First-principles data

grain-boundary Mg in fcc Cu (Σ7 twist, (111) plane), one solute atom per 1.16 nm²
functional: r2SCAN meta-GGA
remark: not checked against measurements
segregation energy to the free surface, referenced to a substitutional solute in bulk Cu, most favourable site on either fracture surface (negative favours segregation): -0.60 eV

Ge solute at the Cu(111)∥BLG coincidence-lattice interface, one solute atom per 0.66 nm², matched at 12:13 surface cells, rotated by 16.1°, graphene strained by -1.5% and -1.5%
functional: r2SCAN+rVV10
remark: not checked against measurements; an idealized interface, with no sites tried inside the graphene
free-surface segregation energy from a substitutional site in bulk Cu (negative if bound) (solute on the graphene fracture surface): 3.58 eV